First-principles data

With mBEEF, we obtain for CsRbBr2F2 (Cmcm) a CBM effective mass of 1.62 m_0.